First-principles data

formula  theory  remark  energy of a form that breaks surface bonds, relative to the lowest intact form [eV]
cluster of 2 magnesium atoms on the ruthenium (0001) surface with a quarter monolayer of oxygen ordered (2×2) in hcp hollow sites  r²SCAN+rVV10  the slab's magnetism may be an artefact; this method missed its lab check; reactions weren't searched for, so a lower one may exist  -0.54
Nb ad-cluster of 6 atoms on a freestanding MoS₂ sheet one layer thick, lacking one in 16 of its top S atoms  r²SCAN+rVV10  this method missed its lab check; reactions weren't searched for, so a lower one may exist  -2.15
3-atom Nb cluster on α-cristobalite SiO₂(101) at 4.9 F nm⁻²  r²SCAN+rVV10  this method missed its lab check; reactions weren't searched for, so a lower one may exist  -2.16
a 3-atom Re cluster on β-Si3N4(10-10) with 4.5 NH2 and 4.5 NH per nm²  r²SCAN+rVV10  this method missed its lab check; reactions weren't searched for, so a lower one may exist  -1.38
5-atom Al cluster on θ-TaN(0001) with a full layer of NH in the sites of the next N  DFT-PBEsol  an idealized termination; the same calculation in r2SCAN+rVV10 missed its lab check; reactions weren't searched for, so a lower one may exist  -1.78
Ni_6 on Si(111) terminated with 1 ML CH₃, counted as one CH₃ per top Si atom  r²SCAN+rVV10  this method missed its lab check; reactions weren't searched for, so a lower one may exist  0.84
a 4-atom Pd cluster on Al(111)  r²SCAN+rVV10  this method missed its lab check; reactions weren't searched for, so a lower one may exist  -0.66